Q: What does r2SCAN+rVV10 give for the (11-20) surface of RaAuBi (#187)?
A: The work function φ is 3.22 eV.

Task: estimate the PBE result for Ba2AuGe (Amm2).
Answer: crystal density 6.61 g/cm^3, decomposition energy ΔEd (compound minus competing phases) 79 meV/atom, cohesion energy 3.24 eV per atom and density of states at the Fermi energy 0.74 per eV per atom